Calculated properties

Compound	Symmetry	Method	Result
Ca₂Pd₃Ga₂	C2/m, #12	r2SCAN meta-GGA	quadrupole coupling size (Ga) 23.1 MHz; highest NQR line (Ga) 11.7 MHz
CsInSnBr₆	P312, #149	r2SCAN+rVV10	quadrupole coupling size (Br) 156 MHz; highest NQR line (Br) 87.9 MHz
fenaksite (KNaFeSi₄O₁₀)	-	r2SCAN+U	quadrupole coupling size (Na) 3.89 MHz; highest NQR line (Na) 2.20 MHz; field gradient Vzz (Fe) 13.2 ×10²¹ V/m²; field gradient's asymmetry (Fe) 0.72
LaNi₂GaSn	P4/nmm, #129	r2SCAN meta-GGA	quadrupole coupling size (Ga) 1.84 MHz; highest NQR line (Ga) 0.918 MHz; field gradient Vzz (Sn) 2.69 ×10²¹ V/m²; field gradient's asymmetry (Sn) 0.00
CaZn4	I4/mmm	r2SCAN meta-GGA	quadrupole coupling size (Zn) 9.28 MHz; highest NQR line (Zn) 2.69 MHz
NaGaCl₄ (sodium tetrachlorogallate)	P2₁2₁2₁, #19	r2SCAN+rVV10	quadrupole coupling size (Ga) 5.17 MHz; highest NQR line (Ga) 2.69 MHz
Ca₂Mn₂P₂N	C2/m, #12	r2SCAN meta-GGA	quadrupole coupling size (Mn) 38.3 MHz; highest NQR line (Mn) 10.6 MHz; field gradient Vzz (P) -1.76 ×10²¹ V/m²; field gradient's asymmetry (P) 0.47; field gradient Vzz (N) -1.27 ×10²¹ V/m²; field gradient's asymmetry (N) 0.45
NdCoGa	Pnma, #62	r2SCAN meta-GGA	quadrupole coupling size (Ga) 17.5 MHz; highest NQR line (Ga) 9.86 MHz
Cs2LaNp3O12	C2/m	r2SCAN+U	quadrupole coupling size (La) 74.3 MHz; highest NQR line (La) 15.9 MHz
HfNbMo₆	Amm2, #38	r2SCAN meta-GGA	quadrupole coupling size (Nb) 5.50 MHz; highest NQR line (Nb) 0.872 MHz
Na₂ScSbS₄	Imma, #74	r2SCAN meta-GGA	quadrupole coupling size (Sb) 28.0 MHz; highest NQR line (Sb) 8.33 MHz
Y₄CuAl	C2/c, #15	r2SCAN meta-GGA	quadrupole coupling size (Al) 9.40 MHz; highest NQR line (Al) 2.79 MHz